Crystal	Case	Functional	Remark	Result
the reaction Al(EtCp)(CH3)2* → Al(CH3)2* + (EtCp)* on Al/Ru-terminated RuAl(110)	-	RPBE//rev-vdW-DF2	further bonds break past the saddle; the top lies below the separated reactants or products	TS energy vs. gas-phase reactant -0.71 eV
dissociation of adsorbed CH3CH2I into adsorbed C2H5 and I on Cl-precovered Rh(111) (6.0 Cl atoms per nm²)	in-plane cell area 1.01 nm²	r2SCAN+rVV10//rev-vdW-DF2	the same calculation in rev-vdW-DF2 missed its lab check on clean surfaces' barriers; any barrier to entering the layer is left out; the slab's lower magnetic state isn't used	TS energy vs. gas-phase reactant -0.28 eV
reaction Mo(PhMe)2* → Mo(PhMe)* + PhMe* on Mo(110) precovered with 9.1 O per nm²	in-plane cell area 1.75 nm²	rev-vdW-DF2	this method missed its lab check on clean surfaces' barriers; the barrier may be too high, as the path starts above the reactants' lowest state; the path may rise further; any barrier to entering the layer is left out; only an estimate, as no saddle converged	TS energy vs. gas-phase reactant -0.03 eV
NiCl2* dissociation to NiCl* and Cl* on the Ni/Si-terminated NiSi(111) surface at a preadsorbed I coverage of 5.2 nm⁻²	in-plane cell area 1.16 nm²	RPBE//rev-vdW-DF2	the barrier may be too high, as the path starts above the reactants' lowest state; the saddle has no imaginary mode on a rigid slab; the layer rearranges into a higher form than its reference, and a lower one may exist; any barrier to entering the layer is left out; the saddle is mainly another motion than the bond's breaking	TS energy vs. gas-phase reactant -0.76 eV
the reaction Si2H6* → SiH3SiH2* + H* on Si-terminated tetragonal WSi2(112) precovered with 9.6 CO per nm²	1.24 nm² cell	rev-vdW-DF2	this method missed its lab check on clean surfaces' barriers; the layer has a lower arrangement that the search missed; the surface itself rearranges; counts from the reactant's rearranged layer; the search may have missed a lower arrangement of the layer; may include a further rebuilding of the surface; the layer is metastable; the top lies below the separated reactants or products	TS energy vs. gas-phase reactant 0.58 eV; transition-state destabilisation relative to the clean surface, both energies referenced to the gas (positive = less stable) 0.69 eV
reaction Ru(EtCp)(dmpd)* → Ru(dmpd)* + (EtCp)* on Ru(0001) precovered with 7.5 CO per nm²	1.59 nm² cell, dmpd: 2,4-dimethylpentadienyl	rev-vdW-DF2	this method missed its lab check on clean surfaces' barriers; a lower path may have been missed; any barrier to entering the layer is left out; the saddle is mainly another motion than the bond's breaking	TS energy vs. gas-phase reactant -0.99 eV
reaction Ir(EtCp)(cod)* → Ir(cyclo[C(CHCH3)CHCHCHCH])(cod)* + H* on Ir(111) precovered with 5.6 CO per nm²	1.61 nm² cell, cod: 1,5-cyclooctadiene	RPBE//rev-vdW-DF2	the barrier may be too high, as the path starts above the reactants' lowest state; any barrier to entering the layer is left out; only an estimate, as no saddle converged	TS energy vs. gas-phase reactant 1.97 eV
reaction Ti(N(CH3)2)2Cl2* → Ti(N(CH3)2)2Cl* + Cl* on Al-terminated Al3Ti(110) precovered with 2.9 CH3CH(CH2)CH3 per nm²	in-plane cell area 1.4 nm²	r2SCAN+rVV10//rev-vdW-DF2	the same calculation in rev-vdW-DF2 missed its lab check on clean surfaces' barriers; the barrier may be too high, as the path starts above the reactants' lowest state; the layer rearranges into a higher form than its reference, and a lower one may exist; the search may have missed a lower arrangement of the layer	TS energy vs. gas-phase reactant -0.60 eV; transition-state destabilisation relative to the clean surface, both energies referenced to the gas (positive = less stable) 1.20 eV